{"formula": "BeLi₂SbH", "sg": "R3m", "xc": "a calculation of effective masses (r²SCAN on HSE06's structure, without spin-orbit coupling)", "mean hole mass in r2SCAN [mₑ]": 0.43, "density-of-states mass of the electrons [mₑ]": 1.18, "electron mass in the lightest direction [mₑ]": 0.36, "electron mass in the heaviest direction [mₑ]": 0.56, "electrons' distance to the next band at their edge [eV]": 1.01, "density-of-states mass of the holes [mₑ]": 2.62}
{"formula": "ZrBiSrKO₆", "sg": "F4̄3m", "xc": "a calculation of effective masses (r²SCAN on HSE06's structure, without spin-orbit coupling)", "mean hole mass in r2SCAN [mₑ]": 2.05, "density-of-states mass of the electrons [mₑ]": 0.75, "electron mass in the lightest direction [mₑ]": 0.37, "electron mass in the heaviest direction [mₑ]": 0.37, "electrons' distance to the next band at their edge [eV]": 3.44, "density-of-states mass of the holes [mₑ]": 7.06}
{"formula": "CuCsO", "sg": "Cmcm", "xc": "a calculation of effective masses (r²SCAN on HSE06's structure, without spin-orbit coupling)", "mean hole mass in r2SCAN [mₑ]": 0.99, "density-of-states mass of the electrons [mₑ]": 2.36, "electron mass in the lightest direction [mₑ]": 0.55, "electron mass in the heaviest direction [mₑ]": 2.40, "electrons' distance to the next band at their edge [eV]": 0.56, "density-of-states mass of the holes [mₑ]": 2.52}
{"formula": "BaPoO₃", "sg": "R3c", "xc": "a calculation of effective masses (r²SCAN on HSE06's structure, without spin-orbit coupling)", "mean hole mass in r2SCAN [mₑ]": 1.18, "density-of-states mass of the electrons [mₑ]": 1.88, "electron mass in the lightest direction [mₑ]": 0.65, "electron mass in the heaviest direction [mₑ]": 0.84, "electrons' distance to the next band at their edge [eV]": 0.07, "density-of-states mass of the holes [mₑ]": 1.15}
{"formula": "SrLi₄P₂", "sg": "R3̄m", "xc": "a calculation of effective masses (r²SCAN on HSE06's structure, without spin-orbit coupling)", "mean hole mass in r2SCAN [mₑ]": 0.64, "density-of-states mass of the electrons [mₑ]": 1.28, "electron mass in the lightest direction [mₑ]": 0.34, "electron mass in the heaviest direction [mₑ]": 0.56, "electrons' distance to the next band at their edge [eV]": 1.31, "density-of-states mass of the holes [mₑ]": 1.34}
{"formula": "WY₂O₆", "sg": "P2/c", "xc": "a calculation of effective masses (r²SCAN on HSE06's structure, without spin-orbit coupling)", "mean hole mass in r2SCAN [mₑ]": 5.64, "density-of-states mass of the electrons [mₑ]": 11.32, "electron mass in the lightest direction [mₑ]": 3.62, "electron mass in the heaviest direction [mₑ]": 7.58, "electrons' distance to the next band at their edge [eV]": 0.03, "density-of-states mass of the holes [mₑ]": 7.37}
{"formula": "delafossite AlAuO₂", "sg": "R3̄m", "xc": "r2SCAN", "mean hole mass in r2SCAN [mₑ]": 0.54, "density-of-states mass of the electrons [mₑ]": 0.72, "electron mass in the lightest direction [mₑ]": 0.28, "electron mass in the heaviest direction [mₑ]": 1.20, "electrons' distance to the next band at their edge [eV]": 4.35, "density-of-states mass of the holes [mₑ]": 2.73}
{"formula": "ordered NaIn₀.₅Ga₀.₅O₂", "sg": "I4̄", "xc": "a calculation of effective masses (r²SCAN on HSE06's structure, without spin-orbit coupling)", "mean hole mass in r2SCAN [mₑ]": 2.33, "density-of-states mass of the electrons [mₑ]": 0.35, "electron mass in the lightest direction [mₑ]": 0.33, "electron mass in the heaviest direction [mₑ]": 0.38, "electrons' distance to the next band at their edge [eV]": 4.68, "density-of-states mass of the holes [mₑ]": 2.29}
{"formula": "ilmenite-type CdGeO₃", "xc": "r2SCAN", "mean hole mass in r2SCAN [mₑ]": 3.19, "density-of-states mass of the electrons [mₑ]": 0.22, "electron mass in the lightest direction [mₑ]": 0.22, "electron mass in the heaviest direction [mₑ]": 0.23, "electrons' distance to the next band at their edge [eV]": 4.26, "density-of-states mass of the holes [mₑ]": 12.53}
{"formula": "Ga₂CaN₂", "sg": "R3̄m", "xc": "a calculation of effective masses (r²SCAN on HSE06's structure, without spin-orbit coupling)", "mean hole mass in r2SCAN [mₑ]": 0.39, "density-of-states mass of the electrons [mₑ]": 0.21, "electron mass in the lightest direction [mₑ]": 0.16, "electron mass in the heaviest direction [mₑ]": 0.25, "electrons' distance to the next band at their edge [eV]": 2.12, "density-of-states mass of the holes [mₑ]": 0.72}
{"formula": "alpha-WO₃", "sg": "P4/nmm", "xc": "a calculation of effective masses (r²SCAN on HSE06's structure, without spin-orbit coupling)", "mean hole mass in r2SCAN [mₑ]": 1.59, "density-of-states mass of the electrons [mₑ]": 1.52, "electron mass in the lightest direction [mₑ]": 0.19, "electrons' distance to the next band at their edge [eV]": 1.15, "density-of-states mass of the holes [mₑ]": 4.64, "hole mass in the lightest direction [mₑ]": 1.06, "expt.": "WO3 (P21/c): electron mass = 0.9 m_e (298 K, approximate value)"}
{"formula": "TaRbO₃", "sg": "Pm3̄m", "xc": "a calculation of effective masses (r²SCAN on HSE06's structure, without spin-orbit coupling)", "mean hole mass in r2SCAN [mₑ]": 2.09, "density-of-states mass of the electrons [mₑ]": 1.76, "electron mass in the lightest direction [mₑ]": 0.46, "electron mass in the heaviest direction [mₑ]": 0.46, "electrons' distance to the next band at their edge [eV]": 0.00, "density-of-states mass of the holes [mₑ]": 7.65}
{"formula": "CsSbO₂", "sg": "C2/c", "xc": "a calculation of effective masses (r²SCAN on HSE06's structure, without spin-orbit coupling)", "mean hole mass in r2SCAN [mₑ]": 3.14, "density-of-states mass of the electrons [mₑ]": 1.54, "electron mass in the lightest direction [mₑ]": 0.78, "electron mass in the heaviest direction [mₑ]": 1.34, "electrons' distance to the next band at their edge [eV]": 0.99, "density-of-states mass of the holes [mₑ]": 7.99}
{"formula": "HgRb₂O₂", "sg": "I4/mmm", "xc": "a calculation of effective masses (r²SCAN on HSE06's structure, without spin-orbit coupling)", "mean hole mass in r2SCAN [mₑ]": 3.86, "density-of-states mass of the electrons [mₑ]": 3.16, "electron mass in the lightest direction [mₑ]": 1.01, "electron mass in the heaviest direction [mₑ]": 1.27, "electrons' distance to the next band at their edge [eV]": 2.73, "density-of-states mass of the holes [mₑ]": 7.11}